Simulation summary

HSE03 predicts that a sheet of Ga6Te3Se2S (remark: doubtful: it includes the strain energy of another functional's geometry) has a mixing energy relative to isostructural Ga2TeSe and Ga2TeS sheets of -1.792 meV/atom.